DFT results

Crystal & Theory & Remark & Thermodynamic threshold energy at 0 K [eV] \\
\hline
the gas-phase dissociative electron attachment e⁻ + InEt3 → InEt2 + C2H5⁻ & CCSD(T)//ωB97X-D3(BJ) & not checked against measurements & 2.70 \\